Calculated properties

At the PET-OMat-S+D3(BJ) (machine-learned potential) level, Cs2SnBrClI4 in I4mm (-1.5% biaxial strain in the (001) plane) shows a volume of 40.6 Å3/atom.
At the r2SCAN level, Al2 La1 O6 Y1 in Imm2, orthorhombic shows a bulk modulus B of 204 GPa.
According to HSE06@PBE, BaSrMg4Bi4 in P-3m1 (-1.2% uniaxial strain along [1-100]) has a theoretical lowest direct bandgap of 0.972 eV.
According to PBE+D3, Sn in P63/mmc has a DOS near E$_{F}$ (about ±0.2 eV) of 0.051 states/eV per atom and a ΔE vs. the cubic diamond phase of 7.21 meV atom⁻¹.
At the r2SCAN level, Ba1 Gd1 in Pm-3m, cubic shows a magnetic moment per atom of 3.96 Bohr magnetons per atom.
At the PBEsol level, Mo1 O6 W1 in P4/nmm, tetragonal (P4/nmm order with 100% unlike pairs) shows a volume of 13.9 Å3/atom.
At the r2SCAN level, lanthanum copper oxyselenide (LaCuOSe) in P4/nmm, tetragonal shows an electron effective mass of 0.57 m_e.
According to PBE0@PBE, CdZnAl4O8 in F-43m has a theoretical lowest direct bandgap of 5.491 eV.